Simulation summary

According to HSE06@PBE, LuTaO4 (space group P-4m2) has a calculated lowest direct bandgap of 4.848 eV.